Simulation summary

Q: What does DFT-LDA give for orthorhombic Ba2Si3Ge (Imm2, #44)?
A: The calculated Eg is 0.0 eV.

Task: estimate the HSE06 hybrid DFT result for a (100) slab of orthorhombic HgCd2S3 (Cmc21, #36) (12.4 Å film).
Answer: calculated Eg 2.2 eV

Task: estimate the DFT (PBEsol) result for a (001) slab of NaCl-type neptunium monosulfide (5.4 Å film).
Answer: calculated Eg 0.0 eV

Task: estimate the HSE06 hybrid DFT result for Zr3TiN4 (I4/mmm).
Answer: calculated Eg 0.0 eV

Task: estimate the DFT (PBEsol) result for the (10-10) surface of La6ZnBi2 (P-62m) (7.5 Å film).
Answer: calculated Eg 0.0 eV

Task: estimate the HSE12s+SOC result for an isolated sheet of monoclinic ZrHf2S4Te2 (C2/m, #12) (2 layers).
Answer: calculated Eg 0.4 eV

Q: What does HSE06 hybrid DFT give for a (100) slab of stannite CdAg2GeSe4 (I-42m, #121) (8.8 Å film)?
A: The calculated Eg is 1.2 eV.

Q: What does HSE06 hybrid DFT give for a (11-20) slab of rhombohedral InScSe2 (R-3m, #166) (5.8 Å film)?
A: The calculated Eg is 1.1 eV.

Task: estimate the HSE06 hybrid DFT result for a (110) slab of orthorhombic Zr2ScMg (Pmm2, #25) (7.7 Å film).
Answer: calculated Eg 0.0 eV

Q: What does HISS give for a (010) slab of orthorhombic Al2InN3 (Imm2, #44) (14.6 Å film)?
A: The calculated Eg is 3.4 eV.

Q: What does DFT (PBEsol) give for a (100) slab of tetragonal CoIrSrSi2 (I-4m2, #119) (6.0 Å film)?
A: The calculated Eg is 0.0 eV.

Task: estimate the HSE06 hybrid DFT result for a (001) surface slab of TiRbSe2 (about 8 Å thick (on the ordered crystal's own axes)).
Answer: calculated Eg 1.3 eV

Q: What does vdW-DF2 give for a (101) slab of tetragonal Rh3Ir4 (I4/mmm, #139) (8.0 Å film)?
A: The calculated Eg is 0.0 eV.

Task: estimate the r2SCAN+SOC result for a (010) slab of monoclinic ZnRh2Y2 (C2/c, #15) (10.6 Å film).
Answer: calculated Eg 0.0 eV

Q: What does HISS give for a (010) slab of monoclinic YSeO3F (P21/m, #11) (3.5 Å film)?
A: The calculated Eg is 5.6 eV.

Q: What does HSE06 hybrid DFT give for a (110) slab of tetragonal Cu5Mo (P4/mmm, #123) (5.4 Å film)?
A: The calculated Eg is 0.0 eV.